First-principles data

Q: What does PET-OMAD-S (machine-learned potential) give for InTe2 (P63/mmc) (remark: doubtful: it includes the strain energy of another functional's geometry)?
A: The formation energy per atom is -0.1 eV/atom.

Task: estimate the PBEsol result for CdIn2SiO6 (R3) (+1.5% uniaxial strain along [0001]).
Answer: electron band mass 0.19 m_e

Q: What does r2SCAN+rVV10 give for Sr2Pb4O4BrCl3 (P1) (-1% biaxial strain in the (001) plane)?
A: The lattice parameter a is 6.877 Å, the b lattice parameter is 6.944 Å, the length of lattice vector c is 7.842 Å, the density is 6.217 g/cc, the nearest-neighbor distance averaged over all atoms is 2.473 Å and the shortest Cl nearest-neighbour distance is 2.859 Å.

Q: What does PET-OMat-S (machine-learned potential) give for Co1 Ni6 Pd2 (C2/m, monoclinic)?
A: The mean atomic volume is 12 Å3/atom.

Q: What does r2SCAN0 give for C14H10N4O4 (P-1, triclinic) ([100] axis strained uniaxially by -2.4%)?
A: The calculated energy band gap is 5.2 eV.

Task: estimate the PET-OMat-S (machine-learned potential) result for Au1 Pb1 Pd1 Zr1 (F-43m, cubic).
Answer: formation energy per atom -0.3 eV/atom

Q: What does SevenNet-0 (machine-learned potential) give for Sc4P2Se3 (C2/m)?
A: The bulk modulus B is 45 GPa.

Task: estimate the PBEsol result for Cs1 K3 S2 (P-4m2, tetragonal).
Answer: mean atomic volume 36 Å3/atom

Task: estimate the PET-MAD-S 1.6 (machine-learned potential) result for Al1 B1 In2 P4 (Amm2, orthorhombic).
Answer: formation energy per atom -0.2 eV/atom

Q: What does r²SCAN give for Pd8 Te1 (I4/mmm, tetragonal)?
A: The mean atomic volume is 16 Å3/atom.

Q: What does r²SCAN give for Ba5Pt2Sn (I4/mcm)?
A: The formation energy per atom is -0.8 eV/atom.

Task: estimate the MACE-MPA-0 (machine-learned potential) result for Cu1 Fe2 In1 Se4 (I-42m, tetragonal).
Answer: formation energy per atom -0.2 eV/atom